DFT results

formula	theory	result
SiH(OH) + H3Si–OH insertion reaction	CCSD(T) at the basis limit	complex binding energy 30.83 kJ/mol; barrier to insertion -4.42 kJ/mol; energy change of the reaction -192.13 kJ/mol
SiHCl + H3Si–NH2 insertion reaction	CCSD(T) (PySCF, jul-cc-pV(D+d)Z)	complex binding energy 81.95 kJ/mol
the insertion of GeH(NH2) into FH2Si-Cl	CCSD(T) at the basis limit	complex binding energy 10.88 kJ/mol; barrier to insertion 51.40 kJ/mol; energy change of the reaction -54.75 kJ/mol
the insertion of AlH into H3Si-OCH3	MP2 (PySCF)	complex binding energy 53.61 kJ/mol
BF + H3Ge–OH insertion reaction	CCSD(T) at the basis limit	complex binding energy 5.93 kJ/mol; barrier to insertion 12.39 kJ/mol; energy change of the reaction -305.65 kJ/mol
Si(NH2)(SiH3) + H3Si–SH insertion reaction	CCSD(T) at the basis limit	complex binding energy 20.73 kJ/mol; barrier to insertion 18.28 kJ/mol; energy change of the reaction -165.82 kJ/mol
InCl + H3Si–PH2 insertion reaction	CCSD(T) at the basis limit	complex binding energy 22.05 kJ/mol; barrier to insertion 162.93 kJ/mol; energy change of the reaction 9.28 kJ/mol
insertion channel of the SnHF + H3Si-F reaction	CCSD(T) (PySCF, jul-cc-pV(D+d)Z)	complex binding energy 39.68 kJ/mol
the insertion of InH into H3Si-OH	CCSD(T) at the basis limit	complex binding energy 19.91 kJ/mol; barrier to insertion 101.60 kJ/mol; energy change of the reaction 20.91 kJ/mol
the insertion of AlH into H3CH2Si-OCH3	CCSD(T) at the basis limit	complex binding energy 49.46 kJ/mol; barrier to insertion 1.63 kJ/mol; energy change of the reaction -149.66 kJ/mol
the insertion of SnHF into H3Si-PH2	CCSD(T) at the basis limit	complex binding energy 59.52 kJ/mol; barrier to insertion 90.73 kJ/mol; energy change of the reaction -70.98 kJ/mol
the insertion of GaH into H3CH2Si-OH	CCSD(T) (PySCF, basis: cc-pV(T+d)Z)	complex binding energy 28.48 kJ/mol
Al(CH3) + H3Ge–OH insertion reaction	CCSD(T) at the basis limit	complex binding energy 44.83 kJ/mol; barrier to insertion -25.37 kJ/mol; energy change of the reaction -259.84 kJ/mol
insertion channel of the SiHCl + ClH2Si-Cl reaction	CCSD(T) (Psi4, basis: def2-TZVPD)	complex binding energy 14.73 kJ/mol
insertion channel of the SiH(OH) + H3Si-Br reaction	CCSD(T) at the basis limit	complex binding energy 14.14 kJ/mol; barrier to insertion 14.51 kJ/mol; energy change of the reaction -189.40 kJ/mol
insertion channel of the SnF2 + H3Si-F reaction	CCSD(T) at the basis limit	complex binding energy 36.17 kJ/mol; barrier to insertion 163.24 kJ/mol; energy change of the reaction 86.62 kJ/mol